bare W(110), reaction Mo(PhEt)2 → C16H19Mo* + H* (by C-H scission; Mo(PhEt)2 = bis(ethylbenzene)molybdenum) at a full inhibitor layer of bis(dimethylamino)dimethylsilane (bound by SiMe2(NMe2)2 → SiC4H12N* + C2H6N*; 1.3 per nm²), less one molecule per cell,, 1.48 nm² cell; r2SCAN+rVV10; reacting C-H distance at the transition state 1.37 Å; reacting H-W distance at the transition state 1.82 Å; reacting C-W distance at the transition state 2.32 Å
bare ruthenium(0001), reaction HfCp(OMe)3 → C8H13HfO3* + H* (by C-H scission; HfCp(OMe)3 = (cyclopentadienyl)trimethoxohafnium) at a full inhibitor layer of bis(dimethylamino)dimethylsilane (bound by SiMe2(NMe2)2 → SiC6H17N2* + ½ H2; 1.9 per nm²), 1.57 nm² surface unit cell; r2SCAN+rVV10 (remark: an unconfirmed saddle); reacting C-H distance at the transition state 1.53 Å; reacting H-Ru distance at the transition state 2.13 Å; reacting C-Ru distance at the transition state 2.35 Å